DFT results

When Sn_Hf-W_Hf in m-hafnium(IV) oxide (charge 0, spin 1, about C1 symmetry, nucleus: Hf with 7 O at 2.05 to 2.25 Å, 3.42 Å from the atom with the most spin) is calculated with HSE (remark: hardly checked against measurements for such a metal; the isotropic part lacks core polarization), the isotropic ¹⁷⁷Hf hyperfine coupling a is 8.09 MHz and the axial ¹⁷⁷Hf hyperfine coupling b (A∥ = a + 2b) is 0.28 MHz.
We ran DD-PBE0 on HSE06 geometries on Rh on Hf's site in HfZrO4 [Pc] (polar orthorhombic phase, Hf and Zr in alternate (001) planes, charge +1, spin 1, about C1 symmetry, nucleus: Hf with 7 O at 2.02 to 2.40 Å, 3.43 Å from the atom with the most spin) (remark: hardly checked against measurements for such a metal; the isotropic part lacks core polarization) and found that its isotropic ¹⁷⁷Hf hyperfine coupling a is 3.36 MHz and its axial ¹⁷⁷Hf hyperfine coupling b (A∥ = a + 2b) is 0.57 MHz.
When Si_Hf-H_i in hafnon (hafnium(IV) silicate) (charge 0, spin 1/2, about C1 symmetry, nucleus: Hf with 8 O at 2.07 to 2.27 Å, 6.97 Å from the atom with the most spin) is calculated with DD-PBE0 on HSE06 geometries (remark: this charge is never the stable one; the isotropic part lacks core polarization), the isotropic ¹⁷⁷Hf hyperfine coupling a is 1.92 MHz and the axial ¹⁷⁷Hf hyperfine coupling b (A∥ = a + 2b) is 0.12 MHz.